| formula | space group | theory | Voigt–Reuss–Hill shear modulus [GPa] | aggregate Young's modulus Y (VRH) [GPa] | polycrystalline Poisson's ratio ν (Hill average) | longitudinal acoustic velocity (polycrystalline average) [km/s] | S-wave velocity of the polycrystalline material [km/s] | Debye temperature derived from elastic moduli [K] |
|---|---|---|---|---|---|---|---|---|
| Al2Au8Mg | C2/m, No. 12 | EAM (force field) | 23.50 | 66.44 | 0.414 | 3.320 | 1.272 | 166.4 |